Computed values

YMoN3(010) (P21/m, #11), 5.4 Å film
functional: DFT-LDA
remark: doubtful: it includes the strain energy of another functional's geometry
specific surface energy: 1.61 J m⁻²

SrAl4O7 (C2/c, #15), Hf on the Sr site (Hf_Sr), 1 in 4
functional: TM
remark: doubtful: the moment doesn't fit the electron count, so bands are partly filled on this k-mesh
total spin moment per cell: 0.889 μ_B
highest spin moment of any atom: 0.605 μ_B

YScN2 (I41/amd, #141)
functional: r²SCAN+D3(BJ)-ATM
calculated electronic band gap: 0.45 eV

PdGaO2 (R-3m), (11-20) surface, 7.3 Å film
functional: HSE06 hybrid DFT
remark: doubtful
work function φ: 4.27 eV

Ti4CoGe3 (I4/mcm), (101) surface, 8.8 Å film
functional: SevenNet-0 (machine-learned potential)
specific surface energy: 1.65 J m⁻²

MnCoB2(010) (Pmc21, #26), 11.9 Å film
functional: PBEsol+DMFT
maximum long-time d-shell magnetic moment in the paramagnetic phase: 3.575 μ_B
largest instantaneous d-electron local moment: 3.734 μ_B

CrSeBr (P3m1, #156), neutral Se vacancy (V_Se), 27-atom cell
functional: PBEsol+DMFT
maximum long-time d-shell magnetic moment in the paramagnetic phase: 3.857 μ_B
largest instantaneous d-electron local moment: 3.986 μ_B

PtNi2CuAl2(110) (P4mm, #99), 8.2 Å film
functional: WC
work function φ: 4.88 eV

CoPt5Ni4(110) (P4/mmm, #123), 3.8 Å film
functional: AM05
work function φ: 5.08 eV

Rb3AuSn4(100) (Pmmn, #59), 14.1 Å film
functional: HISS
calculated electronic band gap: 0.94 eV

YS2(001) (P21/c, #14), 3.9 Å film
functional: r2SCAN meta-GGA
valence band maximum below the vacuum level: 6.50 eV

rock-salt DySe(001), 11.5 Å film
functional: SevenNet-0 (machine-learned potential)
specific surface energy: 0.33 J m⁻²

Sc4InBiN2(11-20) (P-6m2, #187), 4.9 Å film
functional: r2SCAN meta-GGA
specific surface energy: 1.31 J m⁻²

Hf4ZrC2N3 (I4mm, #107)
functional: r²SCAN+SOC
near-Fermi-level density of states (DOS, window half-width ≈ 0.4 eV): 0.242 states/eV per atom

Pt5Cu4 (P1, #1)
functional: DFT (PBEsol)
near-Fermi-level density of states (DOS, window half-width ≈ 0.4 eV): 0.813 states/eV per atom

Sb2Se2Te (R-3m, #166), Br on the Te site (Br_Te), 1 in 7
functional: PET-OMat-S+D3(BJ) (machine-learned potential)
energy of substitution: -0.94 eV